At the HSE06 + Boltzmann transport with a constant relaxation time level, tetragonal La3In4Ge (space group I4/mcm) (structure optimized with r2SCAN) (remark: the same calculation in r2SCAN missed its lab check on Hall coefficients for a constant mean free path; the mean Hall coefficient's sign depends on the scattering that is assumed) shows an ordinary RH at 295 K (H ∥ a, low-field limit, negative if electron-like) of -6.84 ×10⁻¹⁰ m³/C, a low-field ordinary Hall coefficient RH at 295 K for B ∥ c of 4.12 ×10⁻¹⁰ m³/C and an ordinary ⟨RH⟩ (295 K, B → 0, orientation average) of -3.19 ×10⁻¹⁰ m³/C.
At the PBEsol level, a cluster of 3 silver atoms on an octahedrally coordinated (1T) HfS2 monolayer (prior to any reaction with the substrate) (remark: the same calculation in r2SCAN+rVV10 missed its lab check) shows an energy of the heaped or upright form less the flat-lying form of -0.44 eV.
According to HSE06, H added to a Ga vacancy near the interface of amorphous Al2O3 on amorphous InGaZnO4 (distance from interface 1 into the amorphous InGaZnO4: 2.2 Å) (remark: one site in one model; a metastable level; the glass itself may hold the carrier; the passivant doesn't stay bonded at the defect; includes a wider rearrangement of the stack; its depth differs with its charge; this method missed its lab check) has an ε(+3/+2) − E_VBM, a-InGaZnO4 of 0.20 eV and an ε(+2/+1) − E_VBM, a-InGaZnO4 of 1.69 eV.
According to r²SCAN+rVV10, an isolated C adatom on the bare GaN(10-10) surface has a shortest adatom–N bond length at the saddle point of the hop with the lowest activation energy of 1.28 Å, a vertical distance above the clean surface's outermost atom at the saddle of the minimum-barrier hop of -0.02 Å, a q_Bader at the saddle point of the easiest hop of 0.44 e and an abs(ms) of the adatom from Hirshfeld partitioning, saddle point of the lowest-barrier hop of 0.00 Bohr magnetons.